Simulation summary

formula & case & theory & remark & result \\
\hline
amorphous In-Ga oxide (In:Ga = 1:1) & O atom (bonded to 3 In and 1 Ga; 3.72 Å from the defect) at interstitial H (charge +1; as a hydroxyl; nearest metals Ga at 2.4 Å, Ga at 2.5 Å, In at 2.5 Å, In at 2.6 Å and Ga at 3.1 Å) & LAK on r2SCAN geometries & such values missed their lab check; a learned potential made the glass & quadrupole coupling C_Q of ¹⁷O -1.58 MHz \\
substrate-free Hf$_{0.5}$Zr$_{0.5}$O$_2$ film 5 cation layers thick, cut parallel to the (101) plane of the tetragonal P42/nmc crystal & Miller indices referred to a 3.6 × 3.6 × 5.2 Å cell, alternating Hf and Zr planes, under +1.5% biaxial strain, clean surfaces & r2SCAN+rVV10 & not checked against measurements; it may have no barrier to the lower form; only metastable & mean bond length of O bound to 2 cations (at the polarization's positive face) 2.04 Å; mean Bader charge of O bound to 2 cations (at the polarization's positive face) -1.29 e; mean bond length of O bound to 3 cations (at the polarization's positive face) 2.16 Å; mean Bader charge of O bound to 3 cations (at the polarization's positive face) -1.34 e; mean bond length of O bound to 4 cations (at the polarization's positive face) 2.22 Å; mean Bader charge of O bound to 4 cations (at the polarization's positive face) -1.34 e \\
bare rutile SnO2(110) & ordered monolayer of the thiol C4H10S (R-SH → RS* + H*, R = butyl, H* on a surface anion) & rev-vdW-DF2 & this kind of calculation missed its lab check; sensitive to the slab's thickness; at one density or more, the slab's gap closes, so charge may pass between its sides & packing density with the lowest energy per molecule (out of 2.33, 3.11 and 4.66) 2.33 molecules/nm² \\
amorphous InGaZnO$_4$ & In atom (neighbours O at 2.14, 2.16, 2.18, 2.19, 2.23 and 2.27 Å; nearest metal Zn at 3.08 Å; 6.01 Å from the defect) at an O vacancy (charge +1; the missing O was bonded to 2 In, 1 Ga and 1 Zn; nearest metals Zn at 2.2 Å, In at 2.3 Å, In at 2.3 Å, Ga at 2.5 Å and Zn at 3.3 Å) & r²SCAN & a learned potential made the glass; the structure isn't a minimum in HSE06; it may ionize in a larger cell; this form is never the stable one in HSE06 & net s spin on the atom (in its PAW sphere) 0.003 electrons; net p spin on the atom (in its PAW sphere) 0.001 electrons; net d spin on the atom (in its PAW sphere) 0.000 electrons \\
organosilicate glass (SiCOH) with 25% of the bridging O atoms replaced by CH$_2$ (Si$_{32}$C$_{16}$O$_{48}$H$_{32}$ supercell) & one Ar atom, at the migration bottleneck of one glass model, centred 1.65 Å from the nearest atom before gas insertion, tightest contact 2.33 Å from guest Ar to host H & PBE0-D3(BJ) on r2SCAN+rVV10 geometries & not checked against measurements; the glass is a bond-switching model & barrier to permeation (highest point of the easiest path through the glass, relative to the free gas) 0.36 eV; barrier to diffusion (highest point of the easiest path through the glass, relative to the lowest site) 0.59 eV \\
pristine Co(0001) & reaction MoO2Cl2 → MoO2Cl* + Cl*, 0.84 nm² surface unit cell, gas-phase pressure of 10 Pa & transition-state theory on rev-vdW-DF2//r2SCAN+rVV10 & this method missed its lab check on sticking probabilities; an upper limit; no saddle was found & log10 of the net rate per site in s⁻¹, ignoring competing reactions (150 °C) 4.3; log10 of the net rate per site in s⁻¹, ignoring competing reactions (250 °C) 4.2; log10 of the net rate per site in s⁻¹, ignoring competing reactions (350 °C) 4.2; log10 of the net rate per site in s⁻¹, ignoring competing reactions (450 °C) 4.1 \\
the aqueous conversion of [Cu(C4H2O4)(H2O)3] (square pyramidal, doublet, ligand bound by 2 carboxyl O) to [Cu(C4H2O4)(H2O)2] (square planar, doublet, ligand bound by 2 carboxyl O) & balanced by liquid water; ligand, in any protonation state: maleate & r2SCAN-D4/SMD//B3LYP-D4 with no outer waters & not checked against measurements & standard Gibbs energy change at 25 °C 7.1 kJ/mol \\
4H hexagonal LaScO3 & stress-free & HSE06 on r2SCAN+rVV10 geometries & not checked against measurements; the 4H hexagonal cell's phonons weren't tested & energy relative to the perovskite phase 551.0 meV per formula unit \\
amorphous Al$_2$O$_3$ film surface with an areal OH density of 7.2/nm² & tricarbonyl(cycloheptatriene)molybdenum adsorbed on a full inhibitor layer of (dimethylamino)trimethylsilane (bound by SiMe3(NMe2) + H* → SiC3H9* + C2H7N; 2.7 per nm²), less one molecule per cell,, simulation cell cross-section 1.11 nm² & transition-state theory on rev-vdW-DF2//r2SCAN+rVV10 & not checked against measurements; one patch of a glass that a learned potential made; the slab has a lower form; with estimated vibrations & Arrhenius activation energy of molecular desorption (250 °C) 0.79 eV; log10 of the rate constant of molecular desorption in s⁻¹ (150 °C) 10.5; log10 of the rate constant of molecular desorption in s⁻¹ (250 °C) 12.3 \\
dissociation of adsorbed HCN into adsorbed CN and H on Rh(111) & - & optB88-vdW//rev-vdW-DF2 & the same calculation in rev-vdW-DF2 missed its lab check & activation barrier from the adsorbed reactant 0.88 eV; energy of the transition state relative to the gas-phase reactant -0.53 eV \\
bare Mo(110) surface & Si atom (in SiH3; bonded to 3 H, and to 3 Mo of the surface) of the adsorbed product of the step SiH4 → SiH3* + H*, adsorbate coverage of 0.89 per nm² & PBEsol ΔSCF on r2SCAN+rVV10 geometries & not checked against measurements; the product may have lower forms & core-level Si 2p3/2 binding-energy shift (relative to Si bonded to 4 H in gaseous SiH4, after adding the adsorbate-free surface's work function) -2.58 eV \\
gaseous PtBr(CO) & name: bromo(carbonyl)platinum & CCSD(T)//ωB97X-D3(BJ) & not checked against measurements; includes a large, rough spin-orbit shift & vertical electron affinity 3.57 eV; adiabatic electron affinity 3.77 eV \\